First-principles data

compound; system; theory; remark; ¹⁷O quadrupolar coupling constant C_Q [MHz]
a-InGaZnO4; "O atom (bonded to 2 In and 1 Zn; 2.77 Å from the defect) at interstitial H (charge -1; as H on metal; nearest metals Zn at 1.7 Å, Zn at 1.7 Å, In at 2.6 Å, Ga at 3.3 Å and Zn at 3.3 Å)"; HSE06 on r2SCAN geometries; "such values missed their lab check; a learned potential made the glass; usually not the lowest form at this charge"; 5.22
amorphous In-Zn oxide (In:Zn = 1:1); "O atom (bonded to 2 In and 2 Zn; 2.99 Å from the defect) at interstitial H (charge -1; as H on metal; nearest metals Zn at 1.7 Å, Zn at 1.8 Å, In at 2.2 Å, Zn at 3.3 Å and Zn at 3.3 Å)"; LAK on r2SCAN geometries; "such values missed their lab check; a learned potential made the glass; usually not the lowest form at this charge; includes a lasting rearrangement of the glass"; 2.61